- CaSc3Se4 (P4/mmm): r2SCAN meta-GGA E_f -1.89 eV atom⁻¹